- alpha-quartz SiO2 in P3221, B on Si's site next to Zr on Si's site, in its lowest form at each charge: r²SCAN (remark: the supercell may bias an open shell's anisotropy; not checked against measurements) lowest principal value of the elastic dipole (positive if it expands the crystal) (charge 0) -4.3 eV, middle principal value of the elastic dipole (positive if it expands the crystal) (charge 0) 2.7 eV, highest principal value of the elastic dipole (positive if it expands the crystal) (charge 0) 6.7 eV
- zinc blende gallium monophosphide in F4̄3m, No. 216, N_P-Si_Ga complex, ground-state structure at each charge state q: r²SCAN (remark: not checked against measurements) lowest principal value of the elastic dipole (positive if it expands the crystal) (charge 0) -12.9 eV, middle principal value of the elastic dipole (positive if it expands the crystal) (charge 0) -12.6 eV, highest principal value of the elastic dipole (positive if it expands the crystal) (charge 0) -12.6 eV
- diamond (carbon), Be_C-O_C complex, ground-state structure at each charge state q: HSE lowest principal value of the elastic dipole (positive if it expands the crystal) (charge 0) 7.5 eV, middle principal value of the elastic dipole (positive if it expands the crystal) (charge 0) 13.8 eV, highest principal value of the elastic dipole (positive if it expands the crystal) (charge 0) 13.8 eV
- B4 zinc monoxide, S_O-Znᵢ complex, ground-state structure at each charge state q: r²SCAN (remark: not checked against measurements) lowest principal value of the elastic dipole (positive if it expands the crystal) (charge +2, Fermi level at the valence band top) 24.0 eV, middle principal value of the elastic dipole (positive if it expands the crystal) (charge +2, Fermi level at the valence band top) 25.6 eV, highest principal value of the elastic dipole (positive if it expands the crystal) (charge +2, Fermi level at the valence band top) 26.2 eV
- bixbyite In2O3 in Ia-3, Sn on In's site next to interstitial F, in its lowest form at each charge: DD-r2SCAN (remark: not checked against measurements) lowest principal value of the elastic dipole (positive if it expands the crystal) (charge 0) 0.3 eV, middle principal value of the elastic dipole (positive if it expands the crystal) (charge 0) 5.4 eV, highest principal value of the elastic dipole (positive if it expands the crystal) (charge 0) 7.0 eV
- rutile tin(IV) oxide in P4₂/mnm, No. 136, N_O-Sb_Sn complex, ground-state structure at each charge state q: r²SCAN (remark: the supercell may bias an open shell's anisotropy; not checked against measurements) lowest principal value of the elastic dipole (positive if it expands the crystal) (charge +1, Fermi level at the valence band top) -3.6 eV, middle principal value of the elastic dipole (positive if it expands the crystal) (charge +1, Fermi level at the valence band top) 0.3 eV, highest principal value of the elastic dipole (positive if it expands the crystal) (charge +1, Fermi level at the valence band top) 3.4 eV
- polar orthorhombic hafnium(IV) oxide in Pca2₁, No. 29, Mg_Hf-Ti_Hf complex, ground-state structure at each charge state q: r²SCAN (remark: the pair may not be bound; the supercell may bias an open shell's anisotropy; not checked against measurements) lowest principal value of the elastic dipole (positive if it expands the crystal) (charge -3, Fermi level at the valence band top) -0.8 eV, middle principal value of the elastic dipole (positive if it expands the crystal) (charge -3, Fermi level at the valence band top) 7.2 eV, highest principal value of the elastic dipole (positive if it expands the crystal) (charge -3, Fermi level at the valence band top) 8.7 eV
- zircon-type ZrSiO₄, La_Zr-N_O complex, ground-state structure at each charge state q: HSE (remark: the pair may not be bound; the supercell may bias an open shell's anisotropy; not checked against measurements) lowest principal value of the elastic dipole (positive if it expands the crystal) (charge -1, Fermi level at the valence band top) 25.6 eV, middle principal value of the elastic dipole (positive if it expands the crystal) (charge -1, Fermi level at the valence band top) 28.0 eV, highest principal value of the elastic dipole (positive if it expands the crystal) (charge -1, Fermi level at the valence band top) 30.4 eV
- argutite (germanium(IV) oxide), Agᵢ, at the global minimum of its migration energy profile: GGA-PBEsol (remark: a rival form or path lies close; not checked against measurements) lowest principal value of the elastic dipole (positive if it expands the crystal) (charge +1, Fermi level at the valence band top) 17.5 eV, middle principal value of the elastic dipole (positive if it expands the crystal) (charge +1, Fermi level at the valence band top) 30.1 eV, highest principal value of the elastic dipole (positive if it expands the crystal) (charge +1, Fermi level at the valence band top) 30.1 eV
- MgO in Fm-3m, Ni on Mg's site, in its lowest form at each charge: DD-r2SCAN (remark: the supercell may bias an open shell's anisotropy; not checked against measurements) lowest principal value of the elastic dipole (positive if it expands the crystal) (charge +1, Fermi level at the valence band top) -3.6 eV, middle principal value of the elastic dipole (positive if it expands the crystal) (charge +1, Fermi level at the valence band top) -3.6 eV, highest principal value of the elastic dipole (positive if it expands the crystal) (charge +1, Fermi level at the valence band top) 0.7 eV
- cubic yttrium sesquioxide, Ge_Y-Si_Y complex, ground-state structure at each charge state q: r²SCAN (remark: not checked against measurements) lowest principal value of the elastic dipole (positive if it expands the crystal) (charge -2, Fermi level at the valence band top) -2.8 eV, middle principal value of the elastic dipole (positive if it expands the crystal) (charge -2, Fermi level at the valence band top) 0.7 eV, highest principal value of the elastic dipole (positive if it expands the crystal) (charge -2, Fermi level at the valence band top) 13.9 eV
- boron nitride in F4̄3m, No. 216, Si_B-Vac_N complex, ground-state structure at each charge state q: r²SCAN (remark: not checked against measurements) lowest principal value of the elastic dipole (positive if it expands the crystal) (charge 0) -13.1 eV, middle principal value of the elastic dipole (positive if it expands the crystal) (charge 0) 18.4 eV, highest principal value of the elastic dipole (positive if it expands the crystal) (charge 0) 18.4 eV
- θ-aluminum(III) oxide, Ga_Al-N_O complex, ground-state structure at each charge state q: DD-r2SCAN (remark: not checked against measurements) lowest principal value of the elastic dipole (positive if it expands the crystal) (charge +1, Fermi level at the valence band top) -5.3 eV, middle principal value of the elastic dipole (positive if it expands the crystal) (charge +1, Fermi level at the valence band top) 9.2 eV, highest principal value of the elastic dipole (positive if it expands the crystal) (charge +1, Fermi level at the valence band top) 15.6 eV
- cubic gallium monoarsenide, Te_As-Vac_Ga complex, ground-state structure at each charge state q: DD-r2SCAN lowest principal value of the elastic dipole (positive if it expands the crystal) (charge -1, Fermi level at the valence band top) -5.0 eV, middle principal value of the elastic dipole (positive if it expands the crystal) (charge -1, Fermi level at the valence band top) -0.3 eV, highest principal value of the elastic dipole (positive if it expands the crystal) (charge -1, Fermi level at the valence band top) 1.0 eV
- wurtzite aluminium nitride in P6₃mc, No. 186, Y_Al-Nᵢ complex, ground-state structure at each charge state q: HSE (remark: not checked against measurements) lowest principal value of the elastic dipole (positive if it expands the crystal) (charge 0) 17.1 eV, middle principal value of the elastic dipole (positive if it expands the crystal) (charge 0) 34.6 eV, highest principal value of the elastic dipole (positive if it expands the crystal) (charge 0) 36.2 eV
- 4H-carborundum in P6₃mc, No. 186, Mg_Si-Ti_Si complex, ground-state structure at each charge state q: DD-r2SCAN (remark: not checked against measurements) lowest principal value of the elastic dipole (positive if it expands the crystal) (charge -2, Fermi level at the valence band top) 14.9 eV, middle principal value of the elastic dipole (positive if it expands the crystal) (charge -2, Fermi level at the valence band top) 20.3 eV, highest principal value of the elastic dipole (positive if it expands the crystal) (charge -2, Fermi level at the valence band top) 23.5 eV
- HfSiO4 in I41/amd, interstitial Au, in the lowest form on its migration path: GGA-PBEsol (remark: not checked against measurements) lowest principal value of the elastic dipole (positive if it expands the crystal) (charge +1, Fermi level at the valence band top) 12.6 eV, middle principal value of the elastic dipole (positive if it expands the crystal) (charge +1, Fermi level at the valence band top) 18.8 eV, highest principal value of the elastic dipole (positive if it expands the crystal) (charge +1, Fermi level at the valence band top) 23.2 eV
- HfZrO4 in Pc, Sc on Hf's site next to Sr on Hf's site, an ordered alloy, in its lowest form at each charge: r²SCAN (remark: the pair may not be bound; not checked against measurements) lowest principal value of the elastic dipole (positive if it expands the crystal) (charge -3, Fermi level at the valence band top) 14.1 eV, middle principal value of the elastic dipole (positive if it expands the crystal) (charge -3, Fermi level at the valence band top) 24.4 eV, highest principal value of the elastic dipole (positive if it expands the crystal) (charge -3, Fermi level at the valence band top) 30.4 eV
- Si2N2O in Cmc21, C on N's site next to a vacancy of O, in its lowest form at each charge: HSE (remark: not checked against measurements) lowest principal value of the elastic dipole (positive if it expands the crystal) (charge -1, Fermi level at the valence band top) -12.5 eV, middle principal value of the elastic dipole (positive if it expands the crystal) (charge -1, Fermi level at the valence band top) 1.0 eV, highest principal value of the elastic dipole (positive if it expands the crystal) (charge -1, Fermi level at the valence band top) 5.0 eV
- c-elemental silicon, C_Si-S_Si complex, ground-state structure at each charge state q: HSE lowest principal value of the elastic dipole (positive if it expands the crystal) (charge +1, Fermi level at the valence band top) -16.9 eV, middle principal value of the elastic dipole (positive if it expands the crystal) (charge +1, Fermi level at the valence band top) -16.9 eV, highest principal value of the elastic dipole (positive if it expands the crystal) (charge +1, Fermi level at the valence band top) 3.2 eV
- CaF2 in Fm-3m, Sn on Ca's site next to a vacancy of Ca, in the lowest form on its migration path: GGA-PBEsol (remark: a rival form or path lies close; not checked against measurements) lowest principal value of the elastic dipole (positive if it expands the crystal) (charge 0) 0.4 eV, middle principal value of the elastic dipole (positive if it expands the crystal) (charge 0) 2.1 eV, highest principal value of the elastic dipole (positive if it expands the crystal) (charge 0) 2.3 eV
- zinc-blende InP in F-43m, interstitial S, in the lowest form on its migration path: r²SCAN (remark: this method missed its lab check) lowest principal value of the elastic dipole (positive if it expands the crystal) (charge 0) 5.0 eV, middle principal value of the elastic dipole (positive if it expands the crystal) (charge 0) 5.2 eV, highest principal value of the elastic dipole (positive if it expands the crystal) (charge 0) 18.2 eV
- monoclinic zirconium(IV) oxide in P2₁/c, No. 14, Ga_Zr-Vac_O complex, ground-state structure at each charge state q: HSE (remark: the supercell may bias an open shell's anisotropy; not checked against measurements) lowest principal value of the elastic dipole (positive if it expands the crystal) (charge +2, Fermi level at the valence band top) -9.3 eV, middle principal value of the elastic dipole (positive if it expands the crystal) (charge +2, Fermi level at the valence band top) -1.8 eV, highest principal value of the elastic dipole (positive if it expands the crystal) (charge +2, Fermi level at the valence band top) 4.2 eV
- bixbyite scandium sesquioxide, Mg_Sc-Hᵢ complex, ground-state structure at each charge state q: r²SCAN (remark: the pair may not be bound; not checked against measurements) lowest principal value of the elastic dipole (positive if it expands the crystal) (charge -2, Fermi level at the valence band top) 1.7 eV, middle principal value of the elastic dipole (positive if it expands the crystal) (charge -2, Fermi level at the valence band top) 3.6 eV, highest principal value of the elastic dipole (positive if it expands the crystal) (charge -2, Fermi level at the valence band top) 4.9 eV
- A-type lanthanum sesquioxide, F_O-Sr_La complex, ground-state structure at each charge state q: HSE (remark: the pair may not be bound; not checked against measurements) lowest principal value of the elastic dipole (positive if it expands the crystal) (charge -2, Fermi level at the valence band top) 3.2 eV, middle principal value of the elastic dipole (positive if it expands the crystal) (charge -2, Fermi level at the valence band top) 9.0 eV, highest principal value of the elastic dipole (positive if it expands the crystal) (charge -2, Fermi level at the valence band top) 9.6 eV
- rhombohedral lanthanum aluminium oxide in R3̄c, No. 167, Crᵢ, at the global minimum of its migration energy profile: GGA-PBEsol (remark: rough, as the host's stress is far from linear; a rival form or path lies close; the supercell may bias an open shell's anisotropy; not checked against measurements) lowest principal value of the elastic dipole (positive if it expands the crystal) (charge +2, Fermi level at the valence band top) 13.9 eV, middle principal value of the elastic dipole (positive if it expands the crystal) (charge +2, Fermi level at the valence band top) 18.6 eV, highest principal value of the elastic dipole (positive if it expands the crystal) (charge +2, Fermi level at the valence band top) 32.1 eV
- cubic zinc telluride, Al_Zn-P_Te complex, ground-state structure at each charge state q: DD-r2SCAN (remark: not checked against measurements) lowest principal value of the elastic dipole (positive if it expands the crystal) (charge 0) -6.1 eV, middle principal value of the elastic dipole (positive if it expands the crystal) (charge 0) -5.5 eV, highest principal value of the elastic dipole (positive if it expands the crystal) (charge 0) -5.5 eV
- body-centered cubic columbium, Ta_Nb-Vac_Nb complex, at the global minimum of its migration energy profile: GGA-PBEsol (remark: this method missed its lab check) lowest principal value of the elastic dipole (positive if it expands the crystal) -8.8 eV, middle principal value of the elastic dipole (positive if it expands the crystal) -8.6 eV, highest principal value of the elastic dipole (positive if it expands the crystal) -8.4 eV
- wurtzite gallium mononitride, Be_Ga-Hᵢ complex, ground-state structure at each charge state q: r²SCAN (remark: not checked against measurements) lowest principal value of the elastic dipole (positive if it expands the crystal) (charge 0) -5.6 eV, middle principal value of the elastic dipole (positive if it expands the crystal) (charge 0) -5.6 eV, highest principal value of the elastic dipole (positive if it expands the crystal) (charge 0) 4.7 eV
- zinc blende aluminium arsenide in F4̄3m, No. 216, Ni_Al, ground-state structure at each charge state q: r²SCAN (remark: not checked against measurements) lowest principal value of the elastic dipole (positive if it expands the crystal) (charge -1, Fermi level at the valence band top) -3.2 eV, middle principal value of the elastic dipole (positive if it expands the crystal) (charge -1, Fermi level at the valence band top) -3.2 eV, highest principal value of the elastic dipole (positive if it expands the crystal) (charge -1, Fermi level at the valence band top) 1.0 eV
- bcc elemental tantalum, Cr_Ta-Vac_Ta complex, at the global minimum of its migration energy profile: r²SCAN (remark: the same calculation in PBEsol missed its lab check) lowest principal value of the elastic dipole (positive if it expands the crystal) -19.0 eV, middle principal value of the elastic dipole (positive if it expands the crystal) -18.3 eV, highest principal value of the elastic dipole (positive if it expands the crystal) -18.3 eV
- wurtzite BeO in P63mc, interstitial Br, in the lowest form on its migration path: GGA-PBEsol (remark: a rival form or path lies close; not checked against measurements) lowest principal value of the elastic dipole (positive if it expands the crystal) (charge +1, Fermi level at the valence band top) 27.9 eV, middle principal value of the elastic dipole (positive if it expands the crystal) (charge +1, Fermi level at the valence band top) 33.7 eV, highest principal value of the elastic dipole (positive if it expands the crystal) (charge +1, Fermi level at the valence band top) 44.2 eV